PBEsol run on ideal fcc Cu crystal, smallest cell, too small to slip, elongated along the normal to (551) at 0 K without lateral cell relaxation or shear, tensile stress counted positive finished: stress along the loading direction at 18% strain = 21.2 GPa, stress along the loading direction at 21% strain = 22.1 GPa, stress along the loading direction at 24% strain = 22.7 GPa, stress along the loading direction at 27% strain = 22.9 GPa, stress along the loading direction at 30% strain = 22.9 GPa, stress along the loading direction at 33% strain = 23.0 GPa